Calculated properties

rhombohedral Ge3SeSnTe3 (space group R3m, No. 160); r²SCAN0+SOC; calculated Eg (direct) 1.389 eV
MnV2S2Se2 (space group C2/m), spins 120° spiral; LDA; magnetic moment per atom 0.00 μB/atom